Simulation summary

hexagonal TaMoS<sub>2</sub>Te<sub>2</sub> (P-6m2, no. 187), Ga dopant on a Mo site, 1 in every 4 substituted
functional: DFT-PBEsol
remark: doubtful: it includes the strain energy of another functional's geometry
substitution energy: 3.25 eV

vacancy-ordered double perovskite Rb<sub>2</sub>SnCl<sub>6</sub>, Bi dopant on a Sn site, 1 in every 4 substituted
functional: PBE+D3(BJ)
total magnetic moment per cell: 0.976 μB
maximum site-projected spin moment: 0.143 μB

monoclinic SnGeSi (C2/m, no. 12), (100) facet, d<sub>slab</sub> = 6.2 Å, hydrogen termination
functional: DFT (LDA)
ionisation energy: 4.83 eV

HfVO<sub>4</sub>, nanosheet
functional: DFT-PBEsol
total magnetic moment per atom: 0.17 Bohr magnetons per atom